Simulation summary

Pb₂TiSnO₆ (I4mm) by DFT-HSE06 -> calculated direct gap Eg,dir 3.810 eV